First-principles data

We ran r2SCAN+rVV10 on CaTe2O2F10 (space group P-1, #2) and found that its formation energy per atom is -2.35 eV/atom.
We ran r²SCAN on Pt2NiAl (space group P4/mmm, #123) and found that its computed band-gap energy is 0.00 eV.